Simulation summary

formula; space group; case; method; remark; result
AgAl5; No. 2; -; AM05; -; "density of states within about 0.2 eV of the Fermi level 0.334 states/eV per atom; Drude plasma energy (mean over directions) 8.806 eV; resistivity times mean free path, ρλ (mean over directions) 7.948 10⁻¹⁶ Ω m²"
HfNiCuIn; No. 216; -; rSCAN; -; "density of states within about 0.2 eV of the Fermi level 0.392 states/eV per atom; mean Fermi velocity 4.601 10⁵ m/s"
LaHgSbO; P4/nmm; on the lattice of LaHgAsO; HSE06; -; density of states within about 0.2 eV of the Fermi level 0.019 states/eV per atom
LaRh2B2N; No. 139; -; LDA; -; density of states within about 0.2 eV of the Fermi level 0.168 states/eV per atom
ScAgGa; No. 187; -; LDA; -; "density of states within about 0.2 eV of the Fermi level 0.719 states/eV per atom; mean Fermi velocity 4.307 10⁵ m/s; shear modulus (Hill average) 53.98 GPa; Young's modulus (Hill average) 138.4 GPa; elastic constant C11 217.7 GPa; elastic constant C12 88.74 GPa"
Rh5Cd; No. 123; +2.4% [110] uniaxial strain; WC; -; density of states within about 0.2 eV of the Fermi level 1.364 states/eV per atom
YScSn2; Amm2; -; r²SCAN+SOC; -; "density of states within about 0.2 eV of the Fermi level 0.539 states/eV per atom; mean Fermi velocity 4.569 10⁵ m/s"
FePt2Ni; P4/mmm; +0.5% biaxial strain in the (001) plane; r2SCAN; -; "density of states within about 0.2 eV of the Fermi level 0.578 states/eV per atom; mean Fermi velocity 4.352 10⁵ m/s; spin polarisation near the Fermi level -54.03 %; largest spin moment on one atom 3.501 μB; energy relative to the unstrained cell 0.590 meV/atom; mean in-plane stress, positive in tension 1.462 GPa"
In3Al2N3As2; R3m; -; r²SCAN+D3(BJ); doubtful; density of states within about 0.2 eV of the Fermi level 0.080 states/eV per atom
LaIr2In2; No. 139; -; LDA; -; density of states within about 0.2 eV of the Fermi level 0.532 states/eV per atom
Zr3Pt2RuZn3; P-62m; -; r²SCAN+SOC; -; density of states within about 0.2 eV of the Fermi level 0.694 states/eV per atom
Ba2AuCu; No. 160; -; TM; -; "density of states within about 0.2 eV of the Fermi level 0.706 states/eV per atom; mean Fermi velocity 3.366 10⁵ m/s"